{"formula": "Pt5ThSi", "sg": "P4/mmm", "case": "(111) surface plane", "xc": "r²SCAN", "workfunction [eV]": 4.3}